Computed values

Crystal	Symmetry	Case	Method	Remark	Result
Ga3BN3P	P3m1	-	DFT-r2SCAN	-	volume 11.6 Å³ per atom
CaY2Zn2 intermetallic	P4/mbm, #127	-	DFT-PBEsol	-	elastic constant C33 59.69 GPa; elastic constant C44 19.99 GPa; Poisson's ratio (Hill average) 0.332; longitudinal speed of sound in a polycrystal 3.932 km/s; transverse speed of sound in a polycrystal 1.972 km/s; elastic Debye temperature 225.3 K
CsCl-type VRu	-	point defect Na_{V}, on 1 of 16 sublattice sites	DFT-PBEsol	-	density of states within about 0.4 eV of the Fermi level 1.312 states/eV per atom
IrRhNi2Al4 intermetallic	R-3m, #166	(11-20) facet, film 10.4 angstroms in thickness	DFT-PBEsol	-	density of states within about 0.2 eV of the Fermi level 0.425 states/eV per atom
WRuNi2 intermetallic	I-4m2, #119	-	DFT-PBEsol	-	lowest optical phonon at the zone centre (negative if imaginary) 150.4 cm⁻¹
CdHgZn2Te4	Pmm2	Mg substituting for Zn, 1 in 8	DFT-r2SCAN	-	computed widest gap near the Fermi level 0.963 eV; computed gap between filled and empty levels 0.963 eV
C15 TiCr2	-	point defect Ag_{Ti}, 12.5% Ag substitution	DFT (LDA)	-	density of states within about 0.4 eV of the Fermi level 0.912 states/eV per atom
Zr6VSb2	P31m	neutral H interstitial, 27-atom cell, from the pure elements	MS1	doubtful: it includes the strain energy of another functional's geometry	formation energy -0.77 eV
PdCu intermetallic	R-3m, #166	neutral point defect v_{Pd}, 32-site supercell	r²SCAN+rVV10	-	density of states within about 0.4 eV of the Fermi level 0.506 states/eV per atom
Ca2Cu4Zn3Al intermetallic	P-4m2, #115	neutral point defect Al_{Cu} (site 3 of 3), relative to the pure elements, supercell of 30 atoms	DFT-r2SCAN	-	formation energy 0.09 eV
lead cadmium tin telluride (Pb3CdSn2Te6)	Pm, #6	neutral point defect v_{Sn} (site 2 of 2), relative to the pure elements, supercell of 24 atoms	DFT-HSE06	doubtful: it includes the strain energy of another functional's geometry	formation energy 0.95 eV
Nb2VC2	C2/m	(001) surface, 22.1 Å film	DFT-HSE06	-	work function 3.03 eV
PtNiCu3	Imm2	(110) surface, 4.2 Å film	DFT-r2SCAN	-	work function 5.17 eV
lanthanum iridium copper phosphide (La2Ir3CuP4)	C222, #21	point defect Ag_{Ir} (4-fold site), on 1 of 9 sublattice sites	DFT-PBEsol	doubtful: it relaxed to a cell whose proportions differ from the given one's by over 8%	substitution energy 0.32 eV
TiNbMo intermetallic	P3m1, #156	(11-20) facet, film 4.5 angstroms in thickness	DFT-r2SCAN	-	surface energy 2.36 J/m²
VIr5	Cmmm	(100) surface, 7.6 Å film	DFT-PBEsol	-	work function 5.30 eV
PdAuSn intermetallic	I4mm, #107	(110) facet, film 12.5 angstroms in thickness	r²SCAN+SOC	-	work function 4.67 eV
Ag1 Br1 Cl1	Cm, #8	2D slab, number of layers: 4	r²SCAN+D3(BJ)	doubtful	work function 6.54 eV
magnesium aluminum gallium oxide (MgAlGaO4)	Imma, #74	-	DFT-r2SCAN	-	mean distance from Ga to its 6 nearest neighbours 1.989 Å
InGa3As3Sb	R3m	-	DFT (LDA)	-	density of states within about 0.4 eV of the Fermi level 0.098 states/eV per atom
S5 Se1 Zn6	P31m, #157	neutral point defect v_{Zn} (site 2 of 3), relative to the pure elements, supercell of 36 atoms	rev-vdW-DF2	doubtful: it includes the strain energy of another functional's geometry	formation energy 3.77 eV
Sr2PdZn3Ga4	C222	-	DFT-r2SCAN	-	density of states within about 0.4 eV of the Fermi level 0.387 states/eV per atom
hafnium antimonide (Hf2Sb)	I4/mmm, #139	(001) facet, film 18.9 angstroms in thickness	DFT-HSE06	-	work function 4.20 eV
Ge2 Mo1 Si2 W1	Amm2, #38	neutral point defect Ge_{Si} (next to 3 Ge, 3 Mo, 2 Si and 2 W), 36-site supercell	r²SCAN+SOC	-	density of states within about 0.4 eV of the Fermi level 0.152 states/eV per atom
Mg7In2Ga intermetallic	P3m1, #156	neutral point defect v_{In} (8-fold site), 40-site supercell	DFT-HSE06	-	density of states within about 0.4 eV of the Fermi level 0.263 states/eV per atom
NbW3S3Se5	P3m1	P substituting for S (site 1 of 3), 1 in 9	HSE06+D3(BJ)	-	density of states within about 0.4 eV of the Fermi level 0.261 states/eV per atom
Ga3NP2	Imm2	(010) surface, 21.9 Å film	mBEEF	doubtful: it includes the strain energy of another functional's geometry	surface energy 0.76 J/m²
Ta2Mo2CN3	P3m1	neutral Mo vacancy (next to 6 N), 32-atom cell, from the pure elements	DFT-r2SCAN	-	formation energy 1.37 eV
Br1 N1 Zn2(100) surface	Pna21, #33	film 6.2 angstroms in thickness	PET-OMAD-S (machine-learned potential)	-	surface energy 0.50 J/m²
Cs2NpBr6	Fm-3m	Cl substituting for Br, 1 in 24	DFT-PBEsol	not the ground state	net spin moment of the cell 12 μB; largest spin moment on one atom 3.015 μB
Sr9LaPd4In2 intermetallic	C2/m, #12	large pair separation	r²SCAN+SOC	-	density of states within about 0.4 eV of the Fermi level 0.585 states/eV per atom
SnMoPtSe6	Cm	-	r²SCAN+rVV10	-	density of states within about 0.4 eV of the Fermi level 0.435 states/eV per atom